Computed values

| crystal | space group | functional | nearest-neighbour bond length d(Rh–Ge) [Å] | nearest-neighbour Ge–Ge distance [Å] | nearest-neighbour bond length d(Tb–Ge) [Å] |
|---|---|---|---|---|---|
| Ge13Rh4Tb3 | Pm-3n, No. 223 | r2SCAN | 2.48 | 2.63 | 3.12 |